DFT results

1. Pt3SnBi2 (Cmcm): r2SCAN+rVV10 shear modulus 36 GPa, Young's modulus 98 GPa
2. Ca₄SrO₅ (I4/m, no. 87): DFT-HSE06 volume 14.5 Å³/atom
3. SnBe₅Cd₂₄Se₃₀ (C2, no. 5): HSEsol energy of formation -0.72 eV/atom
4. Ga₂Mn₂S₅(0001) surface (P3̄m1, no. 164): r2SCAN+U+rVV10 surface energy 0.13 J/m2
5. Bi6TeO12 (R-3): HSE06 with spin-orbit coupling where it matters, at 300 K density-of-states mass of the electrons in HSE06 3.89 mₑ
6. HoK₂F₅ (Pnma, no. 62): DFT-PBEsol energy to lift an f electron into the empty bands, in the Hubbard-I limit 8.1 eV
7. Bi₂GaBa(105) surface (I4/mmm, no. 139): r2SCAN+rVV10 surface energy 0.53 J/m2
8. ReAlGe (I4mm): DFT-r2SCAN bulk modulus 207 GPa
9. Rh₅NiTa₂ (Pbam, no. 55): DFT-r2SCAN resistivity at 300 K of a square wire 8 nm wide in r2SCAN 32.3 μΩ cm
10. ZnAg₂GeTe₄ (I4̄, no. 82): DFT-r2SCAN density 5.87 g/cm³, energy above competing phases -11 meV/atom, cohesive energy 2.74 eV/atom
11. Ga₂Sr₃P₄(010) surface (C2/c, no. 15): DFT-r2SCAN surface energy 0.59 J/m2
12. Ga₂CdSe₂S₂ (C2, no. 5): HSE06+D3 volume 23.2 Å³/atom
13. Ba2SiTe4 (P21/m): HSE06 with spin-orbit coupling where it matters, averaged at 300 K, over all directions mean hole mass in HSE06 0.46 mₑ
14. Bi3ScO6 (Ia-3): DFT-HSE06 calculated least direct gap 3.29 eV, calculated band gap with spin-orbit coupling 2.95 eV
15. Sn₂Sc₂O₇ (P2₁/m, no. 11): r2SCAN+rVV10 bulk modulus 66 GPa
16. SnGa₂ZnO₆ (R3, no. 146): DFT-HSE06 calculated least direct gap 3.77 eV
17. Al₃PdGd₂(201) surface (P2₁/m, no. 11): DFT-r2SCAN work function 3.41 eV
18. Ra2Ru3O8 (C2/m): DFT-r2SCAN volume 15.5 Å³/atom
19. TaCuK₂S₄ (Fddd, no. 70): DFT-r2SCAN density 3.53 g/cm³, energy above competing phases -4 meV/atom, cohesive energy 4.42 eV/atom
20. Ca4Al2N (Cmmm), (010) surface: DFT-r2SCAN (remark: on the Ca2N side of (010), nearest to Ca) transition-state energy for splitting H2 in r2SCAN -0.01 eV
21. AlSr₃O₄F(112) surface (I4/mcm, no. 140): DFT-r2SCAN surface energy 1.01 J/m2
22. Co₄Fe₅Ge (R3̄m, no. 166): DFT-r2SCAN net moment 2.00 μB/atom
23. AlTcHo (Imma, no. 74): DFT-PBEsol bulk modulus 131 GPa
24. GeSiTe₃ (P2₁/c, no. 14), neutral Te vacancy (VTe): DFT-r2SCAN change of the net moment by a vacancy 0.00 μB